Crystal	Space group	System	Method	Remark	Result
cubic InAs	F-43m	Na interstitial at the (111) intrinsic stacking fault, net charge +1, measured from its minimum-energy bulk position on whichever side of the polar fault is lower in energy	r²SCAN (VASP)	not checked against measurements; uncertain by about 0.005 eV from the potential step across the fault	relative energy of the site coordinated by 3 As and 3 In atoms, 1.7 Å from the fault centre towards the cation-terminated face -0.254 eV; site energy E_site for a position adjacent to 3 As and 3 In, offset 1.8 Å from the middle of the fault toward the anion-polar face -0.241 eV; relative energy of the site coordinated by 4 In and 6 As atoms, 4.9 Å from the fault centre towards the cation-terminated face 0.097 eV; E_site (4.9 Å from the fault midplane toward the anion face, neighbors: 4 As) 0.020 eV; E_site (5.8 Å from the fault midplane toward the cation face, neighbors: 4 As) -0.002 eV; site energy E_site for a position adjacent to 4 In and 6 As, offset 5.8 Å from the middle of the fault toward the anion-polar face 0.125 eV
gas-phase dissociative ionization e⁻ + n-Si4H10 → SiH3SiHSiH2SiH3⁺ + H + 2 e⁻	-	parent molecule: tetrasilane	CCSD(T)//ωB97X-D3(BJ)	not checked against measurements	thermochemical threshold at 0 K 10.37 eV
cubic Cu	Fm-3m	substrate-free layer, 1.39 nm thick, parallel to the (110) plane, number of atomic layers: 11, T: 300 K, transport axis: [001]	r²SCAN	not checked against measurements	ballistic conductance per unit width 17.5 G₀/nm; ballistic conductance per unit cross-sectional area 0.973 ×10¹⁵ S/m²; (G_bal/A)/(G_bal/A)_bulk 0.879; bulk-normalized conductivity (CRTA, same τ as bulk) 0.791
amorphous InGaZnO4 of low density (5.53 g/cm³)	-	Ga atom (bonded to 5 O; to 4 O without the defect; 2.43 Å from the defect) at interstitial H (charge -1; as a hydroxyl; nearest metals Ga at 2.4 Å, Zn at 2.5 Å, Zn at 2.5 Å, Zn at 2.9 Å and Ga at 3.1 Å)	r²SCAN	not checked against measurements; a learned potential made the glass; it may ionize in a larger cell; metals trap two of the electrons, and in HSE06 such forms are almost never as stable as charge +1; includes a lasting rearrangement of the glass; without the cell's charged background, about 0.2 eV higher per unit of positive charge; with the core hole its sign may differ	initial-state Ga 1s core-level binding energy shift relative to the Ga average in the defect-free film -0.15 eV; defect-induced initial-state shift in the Ga 1s binding energy of the same atom -0.42 eV
amorphous In-Ga-Zn oxide (In:Ga:Zn = 2:3:1)	-	Ga atom (bonded to 4 O; 3.60 Å from the defect) at interstitial H (charge +1; as a hydroxyl; nearest metals Ga at 2.4 Å, In at 2.4 Å, Zn at 2.5 Å, Ga at 2.6 Å and Ga at 2.9 Å)	r²SCAN	such values missed their lab check; a learned potential made the glass	⁷¹Ga quadrupolar coupling constant C_Q -10.0 MHz; asymmetry parameter η of the electric field gradient tensor 0.39
the gas-phase dissociative ionization e⁻ + GaMe(NH2)2 → Ga(NH2)2⁺ + CH3 + 2 e⁻	-	-	r²SCAN-D4//ωB97X-D3(BJ)	not checked against measurements	thermochemical threshold at 0 K 9.82 eV
amorphous SiO2 with 4.1×10¹⁴ OH/cm²	-	reaction O-H* + HfCp(NMe2)3 → O-Hf(C5H5)(NMe2)2* + HNMe2 (HfCp(NMe2)3 = (cyclopentadienyl)tris(dimethylamido)hafnium) at a full inhibitor layer of bis(dimethylamino)dimethylsilane (bound by SiMe2(NMe2)2 + H* → SiC4H12N* + C2H7N; 2.1 per nm²), cell footprint 1.45 nm², gas pressure set to 10 Pa	transition-state theory on ωB97M-V//r²SCAN+rVV10	not checked against measurements; an unconfirmed saddle; includes a rearrangement of the surface; one patch of a glass that a learned potential made; the slab has a lower form; with estimated vibrations	log10 of the rate constant of the reverse reaction in s⁻¹ at 250 °C 3.8
gas-phase ion-pair formation e⁻ + PhOMe → Ph⁻ + OCH3⁺ (rearranged) + e⁻	-	parent molecule: anisole	r²SCAN-D4//ωB97X-D3(BJ)	not checked against measurements	thermochemical threshold at 0 K 10.57 eV
gas-phase dissociative electron attachment e⁻ + SiMe3(acac) → SiMe2(acac) + CH3⁻	-	acac: acetylacetonato	ωB97M-V//ωB97X-D3(BJ)	not checked against measurements	thermochemical threshold at 0 K 1.81 eV
TiAl3	I4/mmm	dissolved Ni, rich limits set by the pure elements or spontaneous vacancies, ignoring other compounds	optB86b-vdW on r²SCAN geometries	the same calculation in r2SCAN missed its lab check; this route is in doubt	equilibrium activation energy Q for diffusion via Al vacancies in the Ti-rich limit, measured from its lowest-energy site 2.89 eV; Al-rich equilibrium activation enthalpy of diffusion via V_Al, with its most stable site as the zero of energy 4.28 eV
reactant complex of the gas-phase reaction CH3C(O)OH + Si(OH)(OSiH3)3 → H2O + Si(OSiH3)3(OC(O)(CH3))	-	singlet; second reactant: a molecular model of a lone silanol; surface modeled: silica	r²SCAN-D4//ωB97X-D3(BJ)	not checked against measurements	enthalpy relative to the separated reactants at 298 K -44.6 kJ mol⁻¹
HCN on Al/Rh-terminated RhAl(110)	-	-	RPBE//rev-vdW-DF2	the same calculation in rev-vdW-DF2 missed its lab check on binding energies	harmonic Gibbs free energy of adsorption at 10 Pa and 200 °C 0.66 eV; harmonic Gibbs free energy of adsorption at 10 Pa and 300 °C 0.91 eV; harmonic Gibbs free energy of adsorption at 10 Pa and 400 °C 1.16 eV
gaseous HfCl3⁺	-	singlet, cation of: hafnium trichloride	ωB97X-D3(BJ)	-	net atomic charge of hafnium in the Hirshfeld scheme 1.08 e; net charge on each Cl atom from Hirshfeld population analysis -0.03 e
monoclinic HfO2	-	interstitial cobalt, lowest-energy structure taken separately for each charge	r²SCAN	the supercell may bias an open shell's anisotropy; not checked against measurements	slope of defect formation energy vs. (001) biaxial tensile strain, charge state +3, Fermi level at VBM -106 meV/%; dE_f/dε (uniaxial stress ∥ [100], tensile ε > 0, q = +3, EF = E_VBM) 4 meV/%
HfO2 (polar orthorhombic Pca2₁) doped with Ca on 3.12% of the cation sublattice and charge-balanced by vacancies on 1.56% of O sites	-	in-plane lattice fixed to the polar phase's (111) plane at -3% biaxial strain, most stable orientation of this phase, one Hf31CaO63 special quasirandom structure	r²SCAN	not checked against measurements	film energy relative to the polar orthorhombic phase (Pca2_1) film -0.5 meV per formula unit
amorphous In2O3	-	O atom (bonded to 3 In; 2.81 Å from the defect) at interstitial H (charge -1; as H on metal; nearest metals In at 1.9 Å, In at 2.0 Å, In at 2.8 Å, In at 2.8 Å and In at 3.3 Å)	r²SCAN	not checked against measurements; a learned potential made the glass; usually not the lowest form at this charge; without the cell's charged background, about 0.2 eV higher per unit of positive charge; with the core hole its sign may differ	initial-state O 1s core-level binding energy shift relative to the O average in the defect-free film -0.40 eV; defect-induced initial-state shift in the O 1s binding energy of the same atom 0.13 eV